[PET-OMAD-S (machine-learned potential)] ordered Li2RhAl0.5Ga0.5 (#115): ΔE_mix vs. F-43m Li2RhGa and F-43m Li2RhAl = -1.359 meV atom⁻¹